Computed values

With r²SCAN, we obtain for a free-standing 0.68 nm thick (112) film of NbAs (I41md) (6 atomic layers, unlike faces with the top one Nb-terminated, with 3.2 Cl atoms/nm² adsorbed in an ordered layer on the top face, 300 K, current along [1-10]) (remark: not checked against measurements; magnetic here, unlike the bulk, perhaps spuriously; functionals differ widely on its moments; very sensitive to the Fermi level; for the clean film: gapped, so only thermal carriers conduct and the value is very unsure) a ballistic conductance normalised by that of the bare film for the same transport direction of 3.36.
With RPBE on rescaled r2SCAN geometries, we obtain for a free-standing (111) nanofilm (thickness 1.24 nm) of titanium disilicide (TiSi$_{2}$) (Fddd) (a < b < c setting, 20 atomic layers, Si-terminated on both faces with the cut 0.28 Å above the next Si layer, ordered H adlayer of 4.4 atoms/nm² on the top face, 300 K, current along [1$\bar{1}$0]) (remark: not checked against measurements; for the clean film: partly reconstructed from the ideal cut) a ballistic conductance normalised by that of the bare film for the same transport direction of 0.700.
Calculations on a free-standing (0001) nanofilm (thickness 1.19 nm) of cobalt (Co) (P6$_{3}$/mmc) (thickness: 6 atomic layers, top-side adsorbate: ordered N at 9.6 atoms/nm², temperature: 300 K, transport direction: [1$\bar{1}$00]) with RPBE on rescaled PBEsol geometries (remark: not checked against measurements; for the clean film: a lower magnetic state may have been missed) yield a ballistic conductance normalised by that of the bare film for the same transport direction of 0.866.